DFT results

Task: estimate the HSE06 result for a Si dangling bond (backed by three Si, a centre of the Pb family) near the interface of SiO2 on Si(110), model 2 (at a depth of 2.2 Å in the Si from interface 2) (remark: one site in one model; this method failed its lab check).
Answer: optical (vertical) transition level ε_opt(0→-1) above the valence band edge of Si 1.28 eV, E(q = -1, geometry of q = 0) − E(q = -1, relaxed geometry) 0.44 eV, optical (vertical) transition level ε_opt(-1→0) above the valence band edge of Si 0.33 eV, E(q = 0, geometry of q = -1) − E(q = 0, relaxed geometry) 0.51 eV and mass-weighted displacement ΔQ between charge states 0 and -1 3.3 amu^½ Å

Q: What does HSE06 give for Si3N4/Si(001) interface with a nearby nitrogen vacancy (0.1 Å from interface 1 into the Si, bonded to 3 Si atoms) (remark: one site in one model; this method missed its lab check)?
A: The optical (vertical) transition level ε_opt(+1→0) above the valence band edge of Si is 0.68 eV, the E(q = 0, geometry of q = +1) − E(q = 0, relaxed geometry) is 0.32 eV, the optical (vertical) transition level ε_opt(0→+1) above the valence band edge of Si is 0.00 eV, the E(q = +1, geometry of q = 0) − E(q = +1, relaxed geometry) is 0.36 eV and the mass-weighted displacement ΔQ between charge states +1 and 0 is 2.3 amu^½ Å.

Task: estimate the HSE06 result for interstitial H near the interface of HfO2/SiO2 on Si(110) (2.7 Å into the amorphous SiO2 from interface 4, the lower (110) face of Si against SiO2, bonded to 1 O at charge +1, bonded to 1 H at charge -1) (remark: one site in one model; a metastable level; the defect moves or rebonds away from this site; its depth differs with its charge; this method missed its lab check; includes rebonding).
Answer: optical (vertical) transition level ε_opt(0→+1) above the valence band edge of Si -0.13 eV, E(q = +1, geometry of q = 0) − E(q = +1, relaxed geometry) 1.01 eV and mass-weighted displacement ΔQ between charge states +1 and 0 4.8 amu^½ Å

Q: What does HSE06 give for V_Si near the Si4O5N2/Si(001) interface (8.9 Å from interface 2 into the Si, bonded to 4 Si atoms) (remark: one site in one model; a nearby site is lower; a lower state of another sort isn't counted; a broken-symmetry spin state; this method missed its lab check)?
A: The optical (vertical) transition level ε_opt(+1→0) above the valence band edge of Si is 0.28 eV, the E(q = 0, geometry of q = +1) − E(q = 0, relaxed geometry) is 0.21 eV, the optical (vertical) transition level ε_opt(0→+1) above the valence band edge of Si is -0.06 eV, the E(q = +1, geometry of q = 0) − E(q = +1, relaxed geometry) is 0.14 eV and the mass-weighted displacement ΔQ between charge states +1 and 0 is 4.1 amu^½ Å.